## W2GeSi3 [Amm2], +2% uniaxial strain along [100]
r2SCAN+rVV10 results
remark: doubtful: the k-mesh, or the interpolation on it, may be too coarse
N(E) within ~0.2 eV of E$_F$: 0.091 states/eV per atom